First-principles data

r2SCAN gives Mg5RhAu2 in Pbam an interband ε2 (3 eV) of 9.6 and an interband ε2 (5 eV) of 3.4.
r2SCAN predicts that PdPtAl2 in P2_1 has an interband ε2 (3 eV) of 15 and an interband ε2 (5 eV) of 7.0.
r2SCAN predicts that LaCu3Au2 in P6/mmm has an interband ε2 (3 eV) of 10 and an interband ε2 (5 eV) of 5.8.
r2SCAN predicts that ScTiPdPt in F-43m has an interband ε2 (3 eV) of 6.3 and an interband ε2 (5 eV) of 13.